Computed values

When the dissociation of CH₂NCH* into CH₂NC* and H* on N-terminated ε-TaN(101̄1) is calculated with harmonic transition-state theory on rev-vdW-DF2 (remark: this method missed its lab check on barriers; the barrier may be too low, as DFT didn't follow the whole path), the log10 of the forward rate constant in s⁻¹ at 200 °C is 1.4, the log10 of the forward rate constant in s⁻¹ at 300 °C is 3.5, the log10 of the forward rate constant in s⁻¹ at 400 °C is 5.0 and the log10 of the backward rate constant in site⁻¹ s⁻¹ at 300 °C and unit coverages is 4.4.
When the reaction cyclo[C(CHC)CHCHCHCH]* + O* → cyclo[C(CHC)CCHCHCH]* + OH* on Ru(0001) is calculated with harmonic transition-state theory on rev-vdW-DF2 (remark: this method missed its lab check on barriers), the log10 k_fwd (s⁻¹ per site, unit coverages) at 200 °C is -6.4, the log10 k_fwd (s⁻¹ per site, unit coverages) at 300 °C is -3.1, the log10 k_fwd (s⁻¹ per site, unit coverages) at 400 °C is -0.7 and the log10 of the backward rate constant in site⁻¹ s⁻¹ at 300 °C and unit coverages is 7.7.
We ran harmonic transition-state theory on optB88-vdW//rev-vdW-DF2 on the dissociation of adsorbed Al(CH₃)₃Br into adsorbed Al(CH₃)₂Br and CH₃ on the Al-terminated Al₃Ta(110) surface (remark: the same calculation in rev-vdW-DF2 missed its lab check on barriers) and found that its log10 of the forward rate constant in s⁻¹ at 200 °C is 8.6, its log10 of the forward rate constant in s⁻¹ at 300 °C is 9.3, its log10 of the forward rate constant in s⁻¹ at 400 °C is 9.8 and its log10 of the backward rate constant in site⁻¹ s⁻¹ at 300 °C and unit coverages is 5.3.
We ran harmonic transition-state theory on r²SCAN+rVV10//rev-vdW-DF2 on the reaction Rh(CH3CH(CH2)CH3)F2* → Rh(CH3CH(CH2)CH3)F* + F* on Al/Rh-terminated RhAl(110) (remark: the same calculation in rev-vdW-DF2 missed its lab check on barriers; further bonds break past the saddle) and found that its log10 of the forward rate constant in s⁻¹ at 200 °C is 5.8, its log10 of the forward rate constant in s⁻¹ at 300 °C is 7.1, its log10 of the forward rate constant in s⁻¹ at 400 °C is 8.0 and its log10 of the backward rate constant in site⁻¹ s⁻¹ at 300 °C and unit coverages is 4.2.
When *RhF₃ → *RhF₂ + *F over Rh(111) is calculated with harmonic transition-state theory on RPBE//rev-vdW-DF2 (remark: the saddle is mainly another motion than the bond's breaking), the log10 of the forward rate constant in s⁻¹ at 200 °C is 6.6, the log10 of the forward rate constant in s⁻¹ at 300 °C is 7.6, the log10 of the forward rate constant in s⁻¹ at 400 °C is 8.4 and the log10 of the backward rate constant in site⁻¹ s⁻¹ at 300 °C and unit coverages is 8.3.
When the reaction CH2CH* → CH2C* + H* on Al-terminated γ-TiAl(110) is calculated with harmonic transition-state theory on r²SCAN+rVV10//rev-vdW-DF2 (remark: the same calculation in rev-vdW-DF2 missed its lab check on barriers; the slab's lower magnetic state isn't used), the log10 of the forward rate constant in s⁻¹ at 200 °C is 10.9, the log10 of the forward rate constant in s⁻¹ at 300 °C is 11.3, the log10 of the forward rate constant in s⁻¹ at 400 °C is 11.6 and the log10 of the backward rate constant in site⁻¹ s⁻¹ at 300 °C and unit coverages is 5.7.
We ran harmonic transition-state theory on r²SCAN+rVV10//rev-vdW-DF2 on the reaction AlCl3* → AlCl2* + Cl* on Al-terminated θ-CuAl2(001) precovered with 21.9 Cu per nm² (1.46 nm² cell) (remark: the same calculation in rev-vdW-DF2 missed its lab check on clean surfaces' barriers; the surface itself rearranges; the layer rearranges into a lower form than its reference; an adsorbed state may be short-lived; the layer has a lower arrangement that the search missed; the barrier may be too high, as the path starts above the reactants' lowest state; the saddle has no imaginary mode on a rigid slab; counts from the reactant's rearranged layer; the top may be too high, as its layer is in a higher form than the reactant's; the layer is metastable; the saddle is mainly another motion than the bond's breaking; may be too fast, as any rise to the separated fragments isn't counted) and found that its log10 of the forward rate constant in s⁻¹ at 200 °C is 9.7, its log10 of the forward rate constant in s⁻¹ at 300 °C is 10.2 and its log10 of the forward rate constant in s⁻¹ at 400 °C is 10.5.
When CH₃NH(ads) → CH₃(ads) + NH(ads) on mixed-terminated (Co/Si) CoSi(100) is calculated with harmonic transition-state theory on optB88-vdW//rev-vdW-DF2 (remark: the same calculation in rev-vdW-DF2 missed its lab check on barriers), the log10 of the forward rate constant in s⁻¹ at 200 °C is -5.3, the log10 of the forward rate constant in s⁻¹ at 300 °C is -2.0, the log10 of the forward rate constant in s⁻¹ at 400 °C is 0.3 and the log10 of the backward rate constant in site⁻¹ s⁻¹ at 300 °C and unit coverages is -1.4.
When the reaction H2* → 2 H* on Al/Sc-terminated Al3Sc(111) precovered with 13.8 Al per nm² (supercell area of 1.16 nm²) is calculated with harmonic transition-state theory on optB88-vdW//rev-vdW-DF2 (remark: the same calculation in rev-vdW-DF2 missed its lab check on clean surfaces' barriers; only an estimate, as no saddle converged), the log10 of the forward rate constant in s⁻¹ at 200 °C is 2.8, the log10 of the forward rate constant in s⁻¹ at 300 °C is 3.9, the log10 of the forward rate constant in s⁻¹ at 400 °C is 4.7, the log10 of the backward rate constant in site⁻¹ s⁻¹ at 300 °C and unit coverages is 8.2 and the log10 of the reactive sticking coefficient at 300 °C is -7.0.
When MoOCl* → MoO* + Cl* on the Si-terminated Mo₃Si(110) surface is calculated with harmonic transition-state theory on r²SCAN+rVV10//rev-vdW-DF2 (remark: the same calculation in rev-vdW-DF2 missed its lab check on barriers), the log10 of the forward rate constant in s⁻¹ at 200 °C is 2.0, the log10 of the forward rate constant in s⁻¹ at 300 °C is 3.8, the log10 of the forward rate constant in s⁻¹ at 400 °C is 5.1 and the log10 of the backward rate constant in site⁻¹ s⁻¹ at 300 °C and unit coverages is 10.6.
We ran harmonic transition-state theory on rev-vdW-DF2 on the reaction Ir(acac)* + O* → Ir(CH3C(O)CC(CH3)O)* + OH* on Ir(111) (acac: acetylacetonate) (remark: this method missed its lab check on barriers) and found that its log10 k_fwd (s⁻¹ per site, unit coverages) at 200 °C is 5.1, its log10 k_fwd (s⁻¹ per site, unit coverages) at 300 °C is 6.6, its log10 k_fwd (s⁻¹ per site, unit coverages) at 400 °C is 7.7 and its log10 of the backward rate constant in site⁻¹ s⁻¹ at 300 °C and unit coverages is 7.2.
When the reaction Al(CH3)2Cl* → Al(CH3)Cl* + CH3* on Al/Co-terminated CoAl(110) precovered with 1.9 (EtCp) per nm² (1.6 nm² cell) is calculated with harmonic transition-state theory on rev-vdW-DF2 (remark: this method missed its lab check on clean surfaces' barriers; the program warned about an electronic state; it may split as it lands; may be too fast, as any rise to the separated fragments isn't counted), the log10 of the forward rate constant in s⁻¹ at 200 °C is 8.2, the log10 of the forward rate constant in s⁻¹ at 300 °C is 8.8 and the log10 of the forward rate constant in s⁻¹ at 400 °C is 9.2.
We ran harmonic transition-state theory on RPBE//rev-vdW-DF2 on the reaction MoH2(cyclo[CCHCHCHCH])(Cp)* → MoH2(Cp)* + cyclo[CCHCHCHCH]* on Mo(110) and found that its log10 of the forward rate constant in s⁻¹ at 200 °C is 4.7, its log10 of the forward rate constant in s⁻¹ at 300 °C is 6.1, its log10 of the forward rate constant in s⁻¹ at 400 °C is 7.1 and its log10 of the backward rate constant in site⁻¹ s⁻¹ at 300 °C and unit coverages is 5.5.
When cyclo[C(O)CH₂CHCHCHCH₂CH₂CH]* → cyclo[C(O)CH₂CHCHCHCHCH₂CH]* + H* on Cu(111) is calculated with harmonic transition-state theory on RPBE//rev-vdW-DF2, the log10 of the forward rate constant in s⁻¹ at 200 °C is 5.5, the log10 of the forward rate constant in s⁻¹ at 300 °C is 6.9, the log10 of the forward rate constant in s⁻¹ at 400 °C is 7.9 and the log10 of the backward rate constant in site⁻¹ s⁻¹ at 300 °C and unit coverages is 8.6.
When the reaction RuF5* + AlCl2* → RuF4* + AlCl2F* on Al-terminated RuAl(100) is calculated with harmonic transition-state theory on rev-vdW-DF2 (remark: this method missed its lab check on barriers), the log10 k_fwd (s⁻¹ per site, unit coverages) at 200 °C is 6.5, the log10 k_fwd (s⁻¹ per site, unit coverages) at 300 °C is 7.6, the log10 k_fwd (s⁻¹ per site, unit coverages) at 400 °C is 8.5 and the log10 of the backward rate constant in site⁻¹ s⁻¹ at 300 °C and unit coverages is -15.0.
When the reaction O3* → O2* + O* on Pt(111) is calculated with harmonic transition-state theory on optB88-vdW//rev-vdW-DF2 (remark: the same calculation in rev-vdW-DF2 missed its lab check on barriers; it probably has a faster way to split), the log10 of the forward rate constant in s⁻¹ at 200 °C is 11.5, the log10 of the forward rate constant in s⁻¹ at 300 °C is 11.7, the log10 of the forward rate constant in s⁻¹ at 400 °C is 11.8, the log10 of the backward rate constant in site⁻¹ s⁻¹ at 300 °C and unit coverages is -1.5 and the log10 of the reactive sticking coefficient at 300 °C is 0.0.
When the surface reaction PtF(ads) + H(ads) → Pt(ads) + HF(ads) on Si-terminated PtSi(011) (b < a < c setting) is calculated with harmonic transition-state theory on rev-vdW-DF2 (remark: this method missed its lab check on barriers), the log10 k_fwd (s⁻¹ per site, unit coverages) at 200 °C is -1.2, the log10 k_fwd (s⁻¹ per site, unit coverages) at 300 °C is 1.2, the log10 k_fwd (s⁻¹ per site, unit coverages) at 400 °C is 2.8 and the log10 of the backward rate constant in site⁻¹ s⁻¹ at 300 °C and unit coverages is 5.9.
We ran harmonic transition-state theory on rev-vdW-DF2 on the elementary step SiH₂N(C(CH₃)(NCH₃))(CH₃)* → SiH₂* + Me-amd* on NiSi(111) with mixed Ni/Si termination (Me-amd: N,N'-dimethylacetamidinate) (remark: this method missed its lab check on barriers) and found that its log10 of the forward rate constant in s⁻¹ at 200 °C is 4.6, its log10 of the forward rate constant in s⁻¹ at 300 °C is 6.3, its log10 of the forward rate constant in s⁻¹ at 400 °C is 7.5 and its log10 of the backward rate constant in site⁻¹ s⁻¹ at 300 °C and unit coverages is 4.4.
When SiCl₂F* → SiClF* + Cl* on the Si-terminated (101̄1) surface of hexagonal MoSi₂ is calculated with harmonic transition-state theory on rev-vdW-DF2 (remark: this method missed its lab check on barriers; the saddle has no imaginary mode on a rigid slab), the log10 of the forward rate constant in s⁻¹ at 200 °C is 11.5, the log10 of the forward rate constant in s⁻¹ at 300 °C is 11.6, the log10 of the forward rate constant in s⁻¹ at 400 °C is 11.7 and the log10 of the backward rate constant in site⁻¹ s⁻¹ at 300 °C and unit coverages is 6.2.
We ran harmonic transition-state theory on optB88-vdW//rev-vdW-DF2 on the reaction Al(EtCp)(CH3)2* → Al(EtCp)(CH3)* + CH3* on Al/Ir-terminated IrAl(110) (remark: the same calculation in rev-vdW-DF2 missed its lab check on barriers) and found that its log10 of the forward rate constant in s⁻¹ at 200 °C is 9.5, its log10 of the forward rate constant in s⁻¹ at 300 °C is 10.1, its log10 of the forward rate constant in s⁻¹ at 400 °C is 10.6, its log10 of the backward rate constant in site⁻¹ s⁻¹ at 300 °C and unit coverages is 5.9 and its log10 of the reactive sticking coefficient at 300 °C is 0.0.
We ran harmonic transition-state theory on RPBE//rev-vdW-DF2 on SiClF₂_ads → SiF₂_ads + Cl_ads on silicon-terminated TiSi₂(111) with the C54 structure (remark: the saddle has no imaginary mode on a rigid slab) and found that its log10 of the forward rate constant in s⁻¹ at 200 °C is 10.2, its log10 of the forward rate constant in s⁻¹ at 300 °C is 10.7, its log10 of the forward rate constant in s⁻¹ at 400 °C is 11.0 and its log10 of the backward rate constant in site⁻¹ s⁻¹ at 300 °C and unit coverages is 12.4.
We ran harmonic transition-state theory on rev-vdW-DF2 on the surface reaction MoF₂(ads) → MoF(ads) + F(ads) on the Mo/N-terminated (001) plane of β-Mo₂N (remark: this method missed its lab check on barriers) and found that its log10 of the forward rate constant in s⁻¹ at 200 °C is 6.5, its log10 of the forward rate constant in s⁻¹ at 300 °C is 7.8, its log10 of the forward rate constant in s⁻¹ at 400 °C is 8.7 and its log10 of the backward rate constant in site⁻¹ s⁻¹ at 300 °C and unit coverages is 8.7.
When the decomposition of adsorbed SiIOC(CH₃)(CHC(CH₃)(O)) to adsorbed acetylacetonate and adsorbed SiI on the silicon-terminated (111) surface of CoSi₂ (acac: acetylacetonate) is calculated with harmonic transition-state theory on r²SCAN+rVV10//rev-vdW-DF2 (remark: the same calculation in rev-vdW-DF2 missed its lab check on barriers), the log10 of the forward rate constant in s⁻¹ at 200 °C is -2.5, the log10 of the forward rate constant in s⁻¹ at 300 °C is 0.3, the log10 of the forward rate constant in s⁻¹ at 400 °C is 2.2 and the log10 of the backward rate constant in site⁻¹ s⁻¹ at 300 °C and unit coverages is 1.0.
When the reaction SiH2Cl2* → SiH2Cl* + Cl* on Si-terminated TaSi2(10-12) is calculated with harmonic transition-state theory on RPBE//rev-vdW-DF2, the log10 of the forward rate constant in s⁻¹ at 200 °C is 10.0, the log10 of the forward rate constant in s⁻¹ at 300 °C is 10.4, the log10 of the forward rate constant in s⁻¹ at 400 °C is 10.7, the log10 of the backward rate constant in site⁻¹ s⁻¹ at 300 °C and unit coverages is 6.4 and the log10 of the reactive sticking coefficient at 300 °C is -6.9.